compound	case	functional	remark	result
O vacancy decorated with 2 H atoms near the amorphous SiO2/amorphous InGaZnO4 interface	3.1 Å into the amorphous InGaZnO4 from interface 2	HSE06	one site in one model; a lower structure may be missing; the passivant doesn't stay bonded at the defect; an unsure charge correction; not checked against measurements	total binding energy with respect to 2 isolated H atoms (positive = stable), Fermi level at the a-InGaZnO4 valence band edge 10.31 eV; total binding energy with respect to 2 isolated H atoms (positive = stable), Fermi level at the middle of the a-InGaZnO4 band gap 7.69 eV
Si vacancy containing 2 H atoms close to the interface between Si4O5N2 and the underlying Si(001)	1.0 Å into the Si from interface 1	r²SCAN	one site in one model; its rebonding leaves an atom further out short of a bond; not checked against measurements	EB (positive = exothermic binding) from 2 atomic H, same charge +2 on both sides of the reaction 5.28 eV
O-vacancy–2H complex near the interface of a HfO2 overlayer on GaN(0001)	0.8 Å into the amorphous HfO2 from interface 1, the Ga face, (0001), of GaN against HfO2	HISS	one site in one model; includes a wider rearrangement of the stack; a lower structure may be missing; not checked against measurements	EB (positive = exothermic binding) from 2 atomic H, same charge +2 on both sides of the reaction 6.02 eV; Eb relative to 2 isolated H atoms (Eb > 0 if bound), EF at midgap of GaN 6.02 eV
O vacancy decorated with 2 H atoms near the amorphous Al2O3/amorphous SiO2 interface	1.2 Å into the amorphous Al2O3 from interface 1	r²SCAN	one site in one model; the defect moves or rebonds away from this site; a nearby site is lower; a lower state of another sort isn't counted; not checked against measurements	−ΔE for the capture of 2 free H atoms, EF at the CBM of a-Al2O3 5.58 eV
N-vacancy–2H complex near the interface of an Al2SiO5 overlayer on GaN(0001)	1.5 Å into the GaN from interface 1, the Ga face, (0001), of GaN against Al2SiO5	r²SCAN	one site in one model; the defect moves or rebonds away from this site; includes a wider rearrangement of the stack; the passivant doesn't stay bonded at the defect; an unsure charge correction; not checked against measurements	E_bind (positive = bound) referenced to 2 H atoms in vacuum, EF = EV of GaN 5.30 eV
C vacancy with added 2 H near the interface of SiO2 on the polar faces of 4H-SiC	3.8 Å into the 4H-SiC from interface 1, the Si face, (0001), of 4H-SiC against SiO2	HSE06	one site in one model; not checked against measurements	binding energy (positive if bound) relative to 2 free H atoms (Fermi level at mid-gap of 4H-SiC) 4.90 eV; binding energy (positive if bound) relative to 2 free H atoms (Fermi level at the CBM of 4H-SiC) 4.29 eV
O-vacancy–2H complex near the interface of an orthorhombic Hf0.5Zr0.5O2(100) layer on amorphous SiO2	0.6 Å into the amorphous SiO2 from interface 1	HSE06	one site in one model; not checked against measurements	EB (positive = exothermic binding) from 2 atomic H, same charge +1 on both sides of the reaction 5.10 eV; EB (positive = exothermic binding) from 2 atomic H, same charge 0 on both sides of the reaction 4.76 eV; binding energy (positive if bound) relative to 2 free H atoms (Fermi level at the CBM of orthorhombic Hf0.5Zr0.5O2) 4.76 eV
O vacancy decorated with 2 H atoms in the interfacial region of HfO2 on Si(001)	6.5 Å into the amorphous HfO2 from interface 1, the upper (001) face of Si against HfO2	HSE06	one site in one model; not checked against measurements	EB (positive = exothermic binding) from 2 atomic H, same charge 0 on both sides of the reaction 5.77 eV; binding energy of 2 H atoms with respect to free atoms, positive for bound, Fermi level at the Si conduction-band edge 5.53 eV